Calculated properties

compound  space group  system  expt.  theory  remark  result
In2O7Si2  C2/m, #12  -1.5% equibiaxial strain in (010)  -  r²SCAN  doubtful  direction-averaged hole mass mh (harmonic mean) 2.279 mₑ
BBaS4Y  C2/m, #12  -  -  PBEsol  doubtful  direction-averaged hole mass mh (harmonic mean) 0.850 mₑ
C38H22  P21/c  at 2 GPa  -  r²SCAN+D4  -  direction-averaged hole mass mh (harmonic mean) 2.246 mₑ
ordered Sr2PCl0.5I0.5  R-3m, #166  -  -  PBEsol  -  direction-averaged hole mass mh (harmonic mean) 0.688 mₑ
GeMg2O4  Fd-3m, #227  -  -  PBEsol  doubtful  direction-averaged hole mass mh (harmonic mean) 0.897 mₑ
kesterite Cu2S4SiZn  -  at the lattice parameters of Cu2ZnGeS4  -  AM05  -  direction-averaged hole mass mh (harmonic mean) 0.984 mₑ
Cs2CuAuCl2Br4  I4/mmm  -3% uniaxial strain along [100], other dimensions held  -  PBEsol  doubtful  direction-averaged hole mass mh (harmonic mean) 0.271 mₑ
C7H3AtN4  P21, #4  under 1.5 GPa pressure  -  r²SCAN+D3(BJ)  -  direction-averaged hole mass mh (harmonic mean) 1.060 mₑ
C17H22B10  P-1  at 0.5 GPa  -  PBEsol+D3(BJ)  doubtful  direction-averaged hole mass mh (harmonic mean) 4.189 mₑ
β-tridymite O2Si  -  sheared by +2.25% between the [11-20] and [0001] axes  -  PBEsol+D3  doubtful  direction-averaged hole mass mh (harmonic mean) 1.425 mₑ
wurtzite MgTe  P63mc  +1.8% shear strain between [1-100] and [11-20]  -  LDA  -  direction-averaged hole mass mh (harmonic mean) 0.405 mₑ
As5S3SbSe6  Cm, #8  -3% [100] uniaxial strain  -  r²SCAN+D3(BJ)  -  direction-averaged hole mass mh (harmonic mean) 0.902 mₑ; strain energy per atom 6.584 meV per atom; σ (uniaxial, tension positive) -2.443 GPa
C4O2Se4  P21/c  +1.5% biaxial strain in the (010) plane, other dimensions held  -  r²SCAN+D3(BJ)  -  direction-averaged hole mass mh (harmonic mean) 3.385 mₑ; strain energy per atom 1.043 meV per atom; average in-plane stress (tensile positive) 0.544 GPa
Bi2SiN2O2  P-3m1  on the lattice of Bi2CN2O2  -  r²SCAN  -  direction-averaged hole mass mh (harmonic mean) 0.996 mₑ; median photon energy of the optical transitions 4.727 eV
HfPt2Se3Te3  P31m, #157  -  -  r²SCAN-L  -  direction-averaged hole mass mh (harmonic mean) 0.838 mₑ
C20H28Br2O4  P21/c, #14  under 2 GPa pressure  -  rVV10  doubtful  direction-averaged hole mass mh (harmonic mean) 3.486 mₑ
Ga2STe2  Imm2, #44  -1.5% equibiaxial strain in (100)  -  LDA  -  direction-averaged hole mass mh (harmonic mean) 0.273 mₑ
3R-MoSe2  -  -  MoSe2 (phase not stated): hole mass 0.75 m_e (monolayer, spin-resolved, heavier of two spin-split valence bands)  HLE17  -  direction-averaged hole mass mh (harmonic mean) 1.125 mₑ
I6In2LaNa  R3, #146  -4.5% uniaxial deformation along [0001], cell otherwise fixed  -  SCAN  -  direction-averaged hole mass mh (harmonic mean) 1.553 mₑ
C4H8Cl2N8Zn  P21/c, #14  -  -  PBEsol+D3  -  direction-averaged hole mass mh (harmonic mean) 6.599 mₑ
Ca3PbSn2O9  P-3m1  -  -  PBEsol  -  direction-averaged hole mass mh (harmonic mean) 1.140 mₑ
Ga3SSe2  P3m1, #156  +1.5% equibiaxial strain in (0001)  -  rev-vdW-DF2  -  direction-averaged hole mass mh (harmonic mean) 0.174 mₑ; strain energy per atom 3.375 meV per atom; average in-plane stress (tensile positive) 1.595 GPa
ordered AlP0.125As0.375Sb0.5  C2, #5  -0.75% [010] uniaxial strain  -  optB88-vdW  -  direction-averaged hole mass mh (harmonic mean) 0.248 mₑ
C6H4BBrO2  C2/c  -0.75% biaxial strain in the (001) plane  -  TASK  doubtful  direction-averaged hole mass mh (harmonic mean) 3.361 mₑ